First-principles data

compound, space group, theory, calculated band gap E_g [eV]
KIrGe, P4/nmm, hybrid DFT (HSE06), 0.00
orthorhombic Ba6SnGe2, "Immm, orthorhombic", hybrid DFT (HSE06), 0.47